| compound | space group | system | theory | remark | result |
|---|---|---|---|---|---|
| Cr5KS8 | C2/m | neutral K self-interstitial (K_i), 28-atom supercell | HISS | not the ground state | calculated widest band gap in the vicinity of the Fermi level 1.532 eV; calculated energy of the lowest unoccupied state relative to the highest occupied state 0.452 eV; total spin moment per cell 31 μB; largest atomic spin magnetic moment 3.386 μB |
| TaLi7O6 | R3 | Na-on-Li substitution (NaLi) (site 2 of 3), 1 out of 14 | DD-RSH-CAM | - | calculated widest band gap in the vicinity of the Fermi level 8.152 eV; calculated energy of the lowest unoccupied state relative to the highest occupied state 8.152 eV |